compound, theory, total energy change from the initial state [eV]
"Cu: the Cu(111) surface with 1 Cl, 2 Cu and 1 S added, structure de6ef3", PBEsol, -0.75
"Si: the Si(001) surface with 2 Sn and 1 H added, structure 4588c7", PBEsol, -0.40